Calculated properties

When a body-centered cubic Ra(111)/hexagonal InN(0001)A stack is calculated with r2SCAN+rVV10 with HSE06 band edges (remark: this method failed a lab check: a barrier's change between two metals on one substrate), the n-type Schottky barrier is -0.94 eV and the p-type Schottky barrier is 1.63 eV. We ran r2SCAN meta-GGA on a film of a-La0.7Si0.3O1.41N0.16 on GaN (remark: a learned potential made the glass) and found that its ρ (insulator) is 5.314 g cm⁻³ and its high-frequency dielectric constant of the insulator is 3.799.